Simulation summary

* In2Al3P2As3 (R3m): optB86b-vdW direction-averaged hole mass m_h (harmonic mean) 0.222 m0